crystal  space group  case  measured  method  remark  calculated VBM–CBM gap [eV]
In₆P₅As  C222, orthorhombic  under biaxial strain of -2.4% in the (001) plane, other dimensions fixed  -  r²SCAN  -  1.1
ScAlN2  P3m1  -  -  GW (G0W0@PBEsol)  -  4.1
Zn₃SO₂  Cmc2₁, orthorhombic  -  -  PBEsol  -  1.1
Cs₂CuInBr₆  P4/mmm, tetragonal  -  -  PBEsol  -  0.0
Co3O4  Fd-3m  -  -  HSE06  doubtful: the step to a band edge, which was taken from another method's bands, may not hold here  3.1
NaHF2  R-3m  -  -  GW (G0W0@PBE)  -  11.5
spinel MgRh2O4  Fd-3m  -  -  LDA (VWN)  -  1.0
La₂NF₂Br  P6̄m2, hexagonal  -  -  PBEsol  -  1.5
ordered Si₀.₅Ge₀.₅  P3m1, trigonal  at 4 gigapascals  Si0.5Ge0.5 (alloy, amorphous): optical gap = 1.43 eV (film, hydrogenated a-Si,Ge:H, about 50 at.% Ge, magnetron sputtered, Tauc plot)  r²SCAN  -  0.5
w-boron nitride  -  at 4 gigapascals  BN (phase not stated) at ambient pressure: band gap = 5.8 eV (298 K)  B3LYP  -  7.3
ordered In₀.₂₅Ga₀.₇₅Se₀.₂₅S₀.₇₅  P3m1, trigonal  (0001) in-plane biaxial strain of +0.8%  -  r2SCAN+D3(BJ)  -  1.4
Li2SiO3  Cmc21  -2.4% biaxial strain in the (001) plane  -  rev-vdW-DF2  -  5.3
In₂GaP₃  P3m1, trigonal  -  -  PBE+D3(BJ)  -  0.6
InGa₂PAs₂  I4̄m2, tetragonal  -  -  PBEsol  -  0.4
GeSi3C3Sn  P3m1  -  -  AM05  -  0.0
NbVN₂  P6̄2m, hexagonal  -  -  PBEsol  -  0.0